Computed values

* Cu2ZnSiSSe3 (space group Cm, #8), In substituting for Zn, 1 out of 4: r2SCAN lattice parameter a 7.871 Å, lattice parameter b 7.825 Å, c lattice constant 6.654 Å, mean dopant–neighbour distance over the 4 closest atoms 2.711 Å, relative change in volume per atom 2.615 %
* CsLaTeS (space group P1, #1): PET-OMAD-S (machine-learned potential) ΔEf -1.58 eV/atom